Calculated properties

When In₄GeBi₂Te in I4̄2m is calculated with DFT (PBEsol), the elastic stiffness constant C44 is 21.09 GPa, the Poisson's ratio (Voigt–Reuss–Hill average) is 0.314, the speed of sound (longitudinal, polycrystalline) is 3.067 km s⁻¹, the polycrystalline shear wave velocity is 1.597 km s⁻¹ and the ΘD (elastic) is 162.5 K.
We ran AM05 on ordered TiP₀.₅Sb₀.₅ in P6₃/mmc and found that its DOS within ~0.2 eV of EF is 0.362 states/eV per atom.
When Co₂PdGeSi₂ in P4/mmm (12 GPa) is calculated with optB86b-vdW, the reflectance at 589 nm is 52.29 %, the refractive index at 589 nm is 2.572, the extinction coefficient at 589 nm is 2.967, the refractive index at 193 nm is 2.377 and the extinction coefficient at 193 nm is 2.991.
We ran DFT (PBEsol) on ordered In₀.₄Ga₀.₂Al₀.₄Sb in I4̄m2 and found that its elastic stiffness constant C33 is 70.68 GPa, its elastic stiffness constant C44 is 32.05 GPa, its Poisson's ratio (Voigt–Reuss–Hill average) is 0.278, its Vickers hardness (empirical model) is 3.835 GPa, its speed of sound (longitudinal, polycrystalline) is 4.015 km s⁻¹ and its polycrystalline shear wave velocity is 2.228 km s⁻¹.
When AlBNSb in P3m1 is calculated with r2SCAN+rVV10, the average volume per atom is 14.1 Å³ per atom.
We ran PET-OMAD-S (machine-learned potential) on Sc₃Pd₂Al₄ in P6̄ (at the lattice parameters of Sc₃Pd₂In₄) and found that its B0 is 55 GPa.
When LaYAl2O6 in Imm2 (at 3 GPa) is calculated with DFT (PBEsol), the average volume per atom is 10.3 Å³ per atom.
When L12 TiPt3 in Pm-3m (-3% uniaxial strain along [110], other dimensions held) is calculated with DFT (PBEsol) (remark: doubtful), the DOS within ~0.2 eV of EF is 0.450 states/eV per atom and the mean Fermi speed is 2.537 10⁵ m/s.
We ran DFT (r2SCAN) on In₄GaAlAs₆ in Cm (+1.6% (001) biaxial strain) and found that its average volume per atom is 27.1 Å³ per atom.
When Ni₂Cu₃Au₃ in P2/m (at the lattice parameters of Pt₂Cu₃Au₃) is calculated with DFT (r2SCAN), the magnetization M is 0.19 μ_B/atom.
When Sr₂LiCuP₂ in Pmm2 is calculated with hybrid DFT (HSE06), the theoretical bandgap is 0.58 eV.
We ran SevenNet-0 (machine-learned potential) on Nb2Co2Al in Immm and found that its B0 is 185 GPa.
We ran DFT (r2SCAN) on ZrSe in P6̄2m and found that its ΔEf is -1.20 eV per atom.
We ran DFT (r2SCAN) on TiNbGe₂Si₂ in C2 (-0.8% uniaxial deformation along [010]) and found that its average volume per atom is 15.0 Å³ per atom.
When HfZr₂Se₆ in P3̄1c is calculated with DFT-LDA (remark: doubtful: it includes the strain energy of another functional's geometry), the ΔEf is -1.39 eV per atom.
We ran SOGGA on Mn₂FePdNi₂ in P3m1 and found that its average volume per atom is 12.0 Å³ per atom.